## beta-Sn3N4, (0001) face, 5.2 Å thick
r2SCAN meta-GGA results
calculated E_g^dir: 0.331 eV
observed: bulk Sn3N4 (γ, spinel, Fd-3m): band gap 1.55 eV

## NbTaY2O8 (space group Immm, no. 71)
DFT-LDA results
calculated energy gap: 2.24 eV

## Nb3TaCN3 (space group P4mm, no. 99)
r2SCAN meta-GGA results
N(E) within ~0.4 eV of E_F: 0.401 states/eV per atom

## Mo2WTa (space group Fm-3m, no. 225), Ag_{Mo}, 1/16 substitution
DFT (PBEsol) results
N(E) within ~0.4 eV of E_F: 0.548 states/eV per atom

## WS2, V_{S}[0] in a sheet, 36-atom supercell
HSE06 hybrid DFT results
ionization energy: 6.10 eV

## AlInS3 (space group R3c, no. 161), Sn_{In}, 1/6 substitution
HSE06 hybrid DFT results
calculated widest band gap in the vicinity of the Fermi level: 1.200 eV
calculated HOMO-LUMO gap: 0.099 eV
maximum local spin moment: 0.256 Bohr magnetons

## dhcp La (space group P63/mmc), (0001) surface, 21.2 Å film
revPBE results
workfunction: 3.05 eV
observed: La (P63/mmc): work function 3.3 eV (thermal work function)

## cubic GaN, (110) face, 9.5 Å thick
WC+SOC results
EA: 4.18 eV
observed: GaN (P63mc): electron affinity 4.1 eV

## Sc6GaTe2 (space group P-62m), neutral Te vacancy, 27-atom cell
DFT (PBEsol) results
N(E) within ~0.4 eV of E_F: 1.199 states/eV per atom

## Ga3As2Sb (space group I-4m2, no. 119), (100) face, 8.2 Å thick
DFT (PBE) results
EA: 3.79 eV

## AlGa2In2As3P2 (space group Cm, no. 8)
DFT (PBEsol) results
ΔE_f: -0.30 eV atom⁻¹

## WC-type MoN (space group P-6m2, no. 187), (11-20) face, 5.7 Å thick
DFT (PBEsol) results
N(E) within ~0.2 eV of E_F: 0.469 states/eV per atom

## Al4AsSb3 (space group Cm, no. 8), (010) face, 6.4 Å thick
HSE03 results
remark: doubtful: the step to a band edge, which was taken from another method's bands, may not hold here
ionization energy: 5.30 eV

## Al2Zn (space group P-3m1, no. 164), Ni_{Zn}, biaxial ε_∥ = -3% in (0001) ({111} in cubic indices), 1/9 substitution
LAK results
remark: doubtful: it includes the strain energy of another functional's geometry
energy of substitution: -0.79 eV

## SnGe3 (space group R3m, no. 160), (11-20) face, 6.4-Å-thick slab passivated with hydrogen
DFT-LDA results
ionization energy: 4.70 eV

## HgCd7Se6Te2 (space group Amm2, no. 38), Te_{Cd}[0] (site 4 of 4), 32-atom supercell, referenced to the pure elements
PET-OMAD-S (machine-learned potential) results
energy of formation: 2.56 eV

## CdMg3O4 (space group Pm-3m, no. 221)
SevenNet-l3i5 (machine-learned potential) results
Debye temperature from elastic constants: 596.0 K

## CoNi3Ge2Si2 (space group Pm)
r2SCAN meta-GGA results
remark: doubtful: it includes the strain energy of another functional's geometry
ΔE_f: -0.34 eV atom⁻¹

## NiBe3 (space group I4/mmm, no. 139), (100) face, 4.7 Å thick
DFT (PBE) results
N(E) within ~0.2 eV of E_F: 0.394 states/eV per atom

## HfSiO4 (space group P-421m, no. 113), (100) face, 4.5 Å thick
revTPSS results
ionization energy: 8.15 eV

## AlIn5As6 (space group Cm, no. 8)
DFT (PBEsol) results
a-axis lattice constant: 14.11 Å
b: 4.250 Å
unit-cell edge length c: 12.04 Å

## Si2CGe (space group Pmn21, no. 31), Ge_{C}[0], 32-atom supercell
r2SCAN+D3(BJ) results
N(E) within ~0.4 eV of E_F: 0.155 states/eV per atom

## V2CO2, Fe_{V} in a sheet, 1/8 substitution
r2SCAN meta-GGA results
N(E) within ~0.4 eV of E_F: 0.480 states/eV per atom
spin polarisation of the electronic states near the Fermi level: 39.51 %
total spin moment m_s of the cell: 7.88 Bohr magnetons
maximum local spin moment: 3.179 Bohr magnetons

## rutile SnO2 (space group P42/mnm), (001) surface, 8.0 Å film
PW91 results
remark: doubtful: it includes the strain energy of another functional's geometry
surface energy γ: 1.87 J m⁻²